Calculated properties

diamond cubic Si in Fd-3m, C on Si's site next to Te on Si's site, charge 0, atom: C with 3 Si at 1.87 to 1.88 Å, part of the defect by HSE06 ΔSCF on r²SCAN geometries (remark: such values missed their lab check; one k-point can split like atoms by about 0.3 eV) => C 1s core-level shift with respect to C_Si in the 0 charge state -2.04 eV
TiCl4 adsorbed on graphite(0001), coverage 0.77 per nm², intact by rev-vdW-DF2//r²SCAN+rVV10 (remark: not checked against measurements) => adsorption energy (negative if bound) -0.43 eV
gas-phase electron-impact dissociative ionization CF2BrCF2Br + e⁻ → F⁺ + CF2BrCFBr + 2e⁻, parent molecule: 1,2-dibromotetrafluoroethane by CCSD(T)//ωB97X-D3(BJ) => thermochemical reaction threshold ΔE(0 K) 22.21 eV
corundum-type Ga2O3, W_Ga center by DD-RSH-CAM => ZPL energy for hole capture by the +2 charge state 3.49 eV, Franck-Condon shift d_FC for capture of a hole by a center of charge +2 1.25 eV, mean phonon energy ħω for hole capture at q = +2 80 meV, lower limit on the Huang–Rhys factor for hole capture by a center of charge +2 15.6, classical activation energy for non-radiative capture of a hole by the defect with charge +2 1.01 eV, luminescence band maximum for radiative capture of a hole by the defect with charge +2 2.25 eV
amorphous In-Zn oxide (In:Zn = 1:3), H atom (neighbours Zn at 1.74 Å (which has 5 O), Zn at 1.84 Å (4 O); nearest O at 2.30 and 2.35 Å) with the most spin in its sphere at interstitial H (charge 0; as H on metal; nearest metals Zn at 1.7 Å, Zn at 1.8 Å, Zn at 2.8 Å, Zn at 2.9 Å and In at 2.9 Å) by HSE06 on r²SCAN geometries (remark: a learned potential made the glass; the structure isn't a minimum in HSE06; this form is never the stable one in HSE06) => s-channel spin population in the atom's projector augmented-wave sphere 0.229 electrons
CuAu-I Ga0.5Al0.5As, N_i center, alloy with ordered site occupancies by r²SCAN with HSE06 band edges (remark: a lower state may be missing) => (+/0) donor level above the valence band 0.12 eV, (+/0) donor level below the conduction band 1.73 eV, (0/-) acceptor level above the valence band 0.95 eV, (0/-) acceptor level below the conduction band 0.89 eV
a single Ru adatom on Cu(111) with Sb in a quarter of its top layer by r²SCAN+rVV10 (remark: the adatom is metastable, as it's lower once it enters or rearranges the surface; the added element's arrangement is assumed) => nearest Cu neighbor distance at the minimum-energy binding site 2.49 Å, perpendicular height over the clean surface's highest atom, in the most favorable site 1.16 Å, q_Bader at the most stable adsorption site 0.01 e, absolute Hirshfeld spin moment of the adatom at its most stable site 1.97 Bohr magnetons
4H-SiC, Va_Si center, 4H polytype, charge -2, spin 1, on the quasi-cubic site of Si, about Cs symmetry, nucleus: C with 3 Si at 1.82 Å, 3.37 Å from the atom with the most spin, mean of 2 alike by HSE06 (remark: not fully relaxed) => principal ¹³C hyperfine coupling constant of smallest magnitude 25.6 MHz, middle principal component of the carbon-13 HFC tensor (ordered by magnitude) 26.4 MHz, largest-magnitude principal value of the ¹³C hyperfine tensor 92.5 MHz, part of the ¹³C hyperfine constant a_iso due to core-electron spin polarization -25.7 MHz
(101)-oriented alpha-cristobalite SiO2 with 4.9 Q3 Si-OH surface sites per nm², band of the Si-O stretch of OH bonded to Si (the lower in wavenumber of 2 such; one mode per cell) at the reacting site after the step O-SiH3* + H2O → O-SiH2(OH)* + H2 (earlier: SiH3(NiPr2) binds at O-H and loses NiPr2 as HNiPr2), slab model with a cell area of 1.6 nm² by r²SCAN+rVV10 (remark: such values missed their lab check in r2SCAN+rVV10; the product may have lower forms) => harmonic frequency 873 cm⁻¹, harmonic frequency with H replaced by D 887 cm⁻¹
adsorbed SiHCl3 on the Si-terminated (011) facet of PtSi (axes chosen so that b < a < c) by optB88-vdW//rev-vdW-DF2 (remark: the same calculation in rev-vdW-DF2 missed its lab check on binding energies) => Gibbs adsorption energy within the harmonic approximation at 200 °C and 10 Pa 0.70 eV, Gibbs adsorption energy within the harmonic approximation at 300 °C and 10 Pa 0.93 eV, Gibbs adsorption energy within the harmonic approximation at 400 °C and 10 Pa 1.16 eV
aqueous cleavage of the Si-O bond of Si(OH)2(O⁻)-OSiH3 (a cluster model of SiO2 in an alkali) by water (helped by H3PO4), explicit solvation by 3 further H2O, 1 mol dm⁻³ etchant, by an associative mechanism by ωB97M-V/SMD//B3LYP-D4 (remark: this method missed its lab check) => gas-phase electronic contribution to ΔG‡ at 25 °C 40.6 kJ/mol, continuum solvation contribution to the Gibbs energy of activation at 25 °C 12.5 kJ/mol, ΔZPVE term in ΔG‡ (25 °C) -0.6 kJ/mol, thermal enthalpy term ΔH‡_therm of the Gibbs energy of activation at 25 °C -1.9 kJ/mol, activation entropy term −TΔS‡ at 25 °C 5.8 kJ/mol
cleavage of the Si-N bond in Si(NH2)(OH)2-NHSiH3 (a Si3N4 model cluster) by aqueous F⁻, explicit solvation by 3 further H2O, 1 mol dm⁻³ etchant, by an associative mechanism by DLPNO-CCSD(T)/CBS//B3LYP-D4 plus ωB97M-V/SMD solvation (remark: this method missed its lab check) => free energy of adduct intermediate IM3 with respect to the isolated reactants at 25 °C 48.6 kJ/mol, free energy of the product complex with respect to the isolated reactants at 25 °C 5.1 kJ/mol
Si–O bond-breaking reaction of Si(OH)3-OSn(OH)3 (a molecular model of tin silicate) with HF and H3O⁺ acting together in water, associative reaction path, 1 M etchant as a preformed complex, 3 added explicit waters by ωB97M-V/C-PCM//B3LYP-D4 (remark: this method missed its lab check; includes the metal's uptake of water; the metal may hold too few waters; forms with a further bridge, which can be much lower, were left out) => free energy of the product complex with respect to the isolated reactants at 25 °C -71.1 kJ/mol
entrance-channel complex of the gas-phase IrF6 + TiCl4 → IrClF5 + TiCl3F exchange reaction, on the quartet potential energy surface by PBE0-D3(BJ)//ωB97X-D3(BJ) (remark: not checked against measurements; strong spin-orbit coupling is left out) => enthalpy relative to the separated reactants at 298 K -10.5 kJ/mol
F-43m GaAs with [Zn_Ga] = 1.4×10²¹ cm⁻³ (6.25% of Ga sites), neutral dopants arranged periodically, fixed undoped r2SCAN cell, without spin-orbit interaction by HSE06 on r²SCAN geometries (remark: not checked against measurements) => penetration of the Fermi level into the valence band of the impurity-free host with as many holes in a uniform negative background 0.358 eV
amorphous In-Ga-O with In:Ga = 3:1, O atom (bonded to 3 In and 1 Ga; 2.96 Å from the defect) at an O vacancy (charge +2; the missing O was bonded to 3 In; nearest metals In at 2.3 Å, In at 2.5 Å, In at 2.6 Å, In at 2.6 Å and Ga at 3.5 Å) by HSE06 on r²SCAN geometries (remark: such values missed their lab check; a learned potential made the glass) => ¹⁷O quadrupolar coupling constant C_Q -2.27 MHz
monoclinic As2Se3 in P21/c, interstitial P by HSE06 (remark: a lower state may be missing; a charge may not be stable; this method missed its lab check) => (-/3-) transition level above the valence band 1.79 eV, (-/3-) transition level below the conduction band 0.27 eV
product complex of the gas-phase reaction Hf(CH3)2Cp2 + SiH(OSiH3)3 → HfH(CH3)Cp2 + Si(CH3)(OSiH3)3, singlet; second reactant: a molecular model of a hydride; surface modeled: silica by ωB97X-D3(BJ) => Si-C internuclear distance for the bond formed in going from reactants to products 1.84 Å, Mayer bond order of the Si–C bond formed in the reaction 1.20
the reaction cyclo[C(C(C)(CH))CHCHCCHCH]* → CHCHC(C(C)(CH))CHCHC* on Ru(10-11) by harmonic transition-state theory on r²SCAN+rVV10//rev-vdW-DF2 (remark: the same calculation in rev-vdW-DF2 missed its lab check on barriers) => log10 of the forward rate constant in s⁻¹ at 200 °C 2.4, log10 of the forward rate constant in s⁻¹ at 300 °C 4.3, log10 of the forward rate constant in s⁻¹ at 400 °C 5.7, log10 of the reverse rate coefficient in s⁻¹ at 300 °C -0.6
amorphous In-Ga-Zn oxide (In:Ga:Zn = 1:2:1), O atom (bonded to 3 Ga; to 2 Ga and 1 Zn without the defect; 3.73 Å from the defect) at an O vacancy holding one H (charge +1; as H on metal; the missing O was bonded to 3 Ga; nearest metals Ga at 1.9 Å, Ga at 2.3 Å, Ga at 2.3 Å, Zn at 2.5 Å and Ga at 3.4 Å) by HSE06 on r²SCAN geometries (remark: such values missed their lab check; a learned potential made the glass; the sign means little, as η is near 1) => ¹⁷O quadrupolar coupling constant C_Q 3.70 MHz
gaseous GeCl2(OMe2), name: dichloro(dimethyl ether)germanium by B2GP-PLYP-D3(BJ)//ωB97X-D3(BJ) (remark: not checked against measurements) => vertical ionization energy 9.33 eV, IP_ad 8.60 eV, adiabatic electron affinity (anion is a weakly bound complex of fragments) 0.97 eV, anion VDE (anion is a weakly bound complex of fragments) 1.84 eV
α-PbO2-structured TiO2 with 1 Ga_Ti and 1 Sb_Ti substitutions in 8 formula units, most stable of the configurations tested, unstressed by r²SCAN+rVV10 (remark: this method missed its lab check; these methods wrongly put other TiO2 phases below rutile; the α-PbO2-type cell's phonons weren't tested) => energy relative to rutile -15.6 meV per formula unit
clean (0001) surface of β-Si3N4, N atom (bonded to 2 H and C, and to Si of the surface) of intact adsorbed aniline, 0.67 nm⁻² coverage by HSE06 ΔSCF on r²SCAN+rVV10 geometries (remark: not checked against measurements; the surface is metastable, as it has a lower form) => N 1s BE shift (ref. N bonded to 2 H and C in PhNH2 gas) 2.09 eV
Ca/Zr co-substituted wurtzite AlN with cation-site fractions of 16.7% Ca and 16.7% Zr, relaxed lattice parameters and positions (zero stress), one Al32Ca8Zr8N48 SQS, no configurational averaging by HSE06 (remark: the same calculation in r2SCAN+rVV10 missed its lab check) => optical dielectric constant normal to the c-axis 4.85, high-frequency relative permittivity ε_∞ along c 4.99